DFT results

TiTaCu2Ge4 (space group P4mm, tetragonal), neutral V_{Ta}, 32-atom simulation cell, with respect to the elemental phases | LDA (remark: doubtful: it includes the strain energy of another functional's geometry) | defect formation energy: 2.44 eV